Calculated properties

TiZn2Al(111) surface (P4/mmm), sites: 2 by RPA, on RPBE's structures -> ΔE_ads of CO at the RPA level -1.27 eV
TlLu15Bi16O48 (R3) by r²SCANh -> computed Eg (with SOC) 3.64 eV, ρ 9.39 g/cm^3, signed distance to the hull of all other phases (positive above) 46 meV atom⁻¹
Zn2TiO4 (P4122), interstitial H by r²SCAN, against HSE06's band edges -> EC − ED 0.60 eV, ionisation energy of the defect's deepest level with respect to the closer band edge 0.60 eV, formation energy of H_i⁺ at the VBM relative to H2 gas -1.62 eV
K2SeS4 (P21212) by rev-vdW-DF2 -> net magnetization 0.00 μ_B/atom
Mg2ZnBeTe4 (Pmn21) by r²SCAN+rVV10 -> E_form -0.73 eV atom⁻¹
ordered Sn0.5Si0.5S2 (I-4), elements: metals by r2SCAN -> formation energy E_f of the most favorable swap defect between two different elements 0.36 eV
NaMn6Ti8O24 (Pmmm) by HSE06 -> computed bandgap energy 1.46 eV
Sc8B8N3Cl (P3m1) by r2SCAN -> computed bandgap energy 0.00 eV
Sr6Zr3O10S2 (P21/c) by r2SCAN -> self-trapped hole (STH) binding energy 0.10 eV, separation between the STH level and the top of the valence band 0.99 eV
Mg11Al2O2(NH)2(CN2)9Cl2 (P-3m1), gap: HSE06 by the Bethe-Salpeter equation (on r²SCAN's bands) -> Eb^BSE (lowest singlet exciton) 0.272 eV, energy of the first non-dark singlet exciton relative to the lowest singlet 272 meV, exciton singlet–triplet splitting 0.000 meV
MgBe3SiN4(001) surface (P21/m) by r2SCAN -> γ_surf 1.04 J m-2
ordered Sn0.125Ge0.75Si0.125 (I-42m) by HSE06 -> computed bandgap energy 0.51 eV
Ca2Ta8C9 (R-3m) by r2SCAN -> ρ 11.38 g/cm^3, signed distance to the hull of all other phases (positive above) 54 meV atom⁻¹, cohesive energy 7.73 eV atom⁻¹, DOS(EF) 0.31 per eV per atom
La7Ni8InO16(O2)8 (P1) by r²SCAN+U -> average volume per atom 12.7 Å³/atom
Mg5PtV12O36 (P-1) by r2SCAN -> average volume per atom 11.3 Å³/atom
TlTaF6 (R-3) by r2SCAN -> ρ 6.38 g/cm^3, cohesive energy 5.12 eV atom⁻¹
ZrWCo4(100) surface (F-43m) by r2SCAN -> γ_surf 2.77 J m-2
Cs6Pb5GaBr18 (P-1) by r²SCAN+rVV10 -> average volume per atom 38.4 Å³/atom
Sc6HfSe8 (P4332) by r2SCAN -> modulus of rigidity 50 GPa, Young modulus 124 GPa
WO3 (Imm2) by r2SCAN -> ρ 7.07 g/cm^3, cohesive energy 6.43 eV atom⁻¹ [experiment: WO3 (P21/c): density 7.16 g/cm³ (crystalline, approximate), cohesive energy 2439.8 kJ/mol (atomisation enthalpy at 298 K)]
CuFeMo2O8 (C2/c) by HSE06 -> net magnetization 0.00 μ_B/atom
RuOs3 (P-6m2) by r2SCAN -> average volume per atom 13.9 Å³/atom
ZrSiO(203) surface (P4/nmm) by r2SCAN -> γ_surf 1.17 J m-2
Hf3Cd2B4 (P-3m1) by r2SCAN -> ρ 10.80 g/cm^3, signed distance to the hull of all other phases (positive above) 11 meV atom⁻¹, cohesive energy 5.83 eV atom⁻¹, DOS(EF) 0.22 per eV per atom
Ta3Be2Si (Fddd), (100) surface by r2SCAN -> electron work function 4.72 eV
YNb3O6 (P6322), He in an interstitial position (He(i)) by r2SCAN -> E_bind (single He interstitial) -0.45 eV, volume occupied by a single inserted He atom 2.1 Å3, M_tot(host cell + one He atom) − M_tot(host cell) 0.00 μ_B
Mg4W3O14 (C2/c) by r²SCAN+U -> computed direct band gap 1.59 eV
BaNd5Te8 (I-4) by r²SCAN+rVV10 -> E_form -1.76 eV atom⁻¹
NaAg2O4 (I41/a) by r2SCAN -> E_form -0.34 eV atom⁻¹
La4Bi3Te(001) surface (I4/mmm) by RPBE (remark: on the La2BiTe side of (001), next to Bi and La) -> Ea(N2(g) dissociative adsorption, RPBE) 2.37 eV
HgHfN2 (R-3m) by r²SCAN+rVV10 -> E_form -0.86 eV atom⁻¹
VTeO4Cl (P21) by HSE06 -> computed bandgap energy 3.01 eV